Q: What does GGA-PBEsol give for GaAl₃N₂P₂ in P3m1 (under biaxial strain of +0.75% in the (11-20) plane)?
A: The volume per atom is 15.4 Å3/atom.

Q: What does PET-OMAD-S (machine-learned potential) give for LuInSn2 in P4/nmm?
A: The elastic modulus C44 is 14.49 GPa, the Poisson's ratio (Hill) is 0.369, the polycrystalline longitudinal elastic wave velocity v_l is 3.172 km s⁻¹, the polycrystalline transverse sound velocity is 1.446 km s⁻¹ and the Debye temperature Θ_D from the average sound velocity is 168.1 K.

Q: What does GGA-PBEsol give for VMoB2 in Amm2?
A: The average DOS within approximately ±0.2 eV of the Fermi level is 0.454 states/eV per atom and the average Fermi velocity is 4.519 10⁵ m/s.

Q: What does GGA-PBEsol give for indium monobismuthide in P4/nmm ((110)-plane biaxial strain: +2.4%, cell clamped out of plane) (remark: doubtful: it relaxed to a cell whose proportions differ from the given one's by over 8%)?
A: The average DOS within approximately ±0.2 eV of the Fermi level is 0.281 states/eV per atom, the average Fermi velocity is 6.333 10⁵ m/s, the strain-induced change in total energy is 9.002 meV per atom and the avg. in-plane stress (+ = tension) is 1.888 GPa.

Task: estimate the MACE-MPA-0 (machine-learned potential) result for Nb5Ge in P-62m.
Answer: heat of formation 0.05 eV per atom

Task: estimate the LDA+U result for C₄Cl₃CoO₄Pb in R3 (remark: doubtful).
Answer: hole eff. mass (directional harmonic avg.) 5.545 m_e

Task: estimate the PBEsol+SOC result for HfNiGe2 in Pmn21.
Answer: average DOS within approximately ±0.2 eV of the Fermi level 0.412 states/eV per atom

Task: estimate the GGA-PBEsol result for Ta₃W₂Mo₃ in Immm (under uniaxial strain of +0.8% in the [010] direction).
Answer: volume per atom 16.2 Å3/atom

Q: What does LAK give for Ta in Fd-3m (remark: doubtful: it includes the strain energy of another functional's geometry)?
A: The relative energy E_rel (reference: Cccm structure) is 24.88 meV per atom.

Task: estimate the HSEsol result for MgHg₂Zn₃Te₆ in P3m1 ((10-10)-plane biaxial strain: -3.6%, cell clamped out of plane).
Answer: theoretical electronic band gap 1.23 eV

Q: What does EAM (force field) give for Fe₃Co₃Pd₂ in P4mm (at a pressure of 6 GPa)?
A: The volume per atom is 11.8 Å3/atom.

Task: estimate the MACE-MPA-0 (machine-learned potential) result for Sc₄SiO₈ in C2/m (remark: without LO-TO splitting).
Answer: highest Γ-point phonon frequency 852 1/cm